Calculated properties

adlayer of iPr-amd on Ni(111), 1.32 nm² cell, iPr-amd: N,N'-diisopropylacetamidinate | optB88-vdW//rev-vdW-DF2 (remark: not checked against measurements; the surface itself rearranges; at best metastable in rev-vdW-DF2; a forced packing, past saturation) | adsorbate formation energy, averaged over all adsorbates at 3.0/nm², with respect to CH4(g), NH3(g) and H2(g) 7.28 eV